DFT results

compound & space group & system & theory & remark & result \\
\hline
TaMoC2 (tantalum molybdenum carbide) & P-6m2 & (11-20) facet, film thickness 8.8 Å & LDA & - & density of states within about 0.2 eV of the Fermi level 0.554 states/eV per atom \\
ZrMoN2 (zirconium molybdenum nitride) & P-6m2 & (11-20) facet, film thickness 8.9 Å & r2SCAN & - & density of states within about 0.2 eV of the Fermi level 0.634 states/eV per atom \\
Cu3Sn & - & (0001) film, about 9 Å thick, with Rh for the outermost Sn & PBEsol & doubtful & density of states within about 0.2 eV of the Fermi level 0.355 states/eV per atom \\
CdI2-type PdTe2 & - & (10-10) facet, film thickness 7.1 Å & RPBE & - & density of states within about 0.2 eV of the Fermi level 0.248 states/eV per atom \\
Pd & - & (111) facet, film thickness 11.2 Å & optB88-vdW & - & density of states within about 0.2 eV of the Fermi level 2.174 states/eV per atom \\
TaC (tantalum carbide) & - & (001)-cut slab, thickness of about 9 Å, with substitution of the outermost Ta by Ti & SCAN & - & density of states within about 0.2 eV of the Fermi level 0.257 states/eV per atom \\
ordered Ta0.25Nb0.75 & Fm-3m & - & WC & - & density of states within about 0.2 eV of the Fermi level 1.463 states/eV per atom; mean Fermi velocity 5.344 10⁵ m/s \\
D022 TaAl3 & I4/mmm & (100) surface, 5.8 Å film & PBE & - & density of states within about 0.2 eV of the Fermi level 0.603 states/eV per atom \\